{"compound": "LuIr2Ge2", "space_group": "P4/nmm", "system": "(100)-oriented surface", "method": "r2SCAN meta-GGA", "electron work function [eV]": 4.37}
{"compound": "V2W", "space_group": "I4/mmm", "system": "(103)-oriented surface", "method": "r2SCAN meta-GGA", "electron work function [eV]": 4.88}